DFT results

Q: What does DD-PBE0 on HSE06 geometries give for Ga on In's site next to interstitial F in bixbyite In2O3 in Ia-3 (charge 0, spin 1/2, on the In site with 6 O at a mean 2.18 Å, about C1 symmetry, nucleus: In with 6 O at 2.13 to 2.24 Å, 4.47 Å from the atom with the most spin)?
A: The ¹¹⁵In nuclear quadrupole coupling constant is 138 MHz and the spin-up minus spin-down electron count in the atom's Voronoi cell is 0.001 electrons.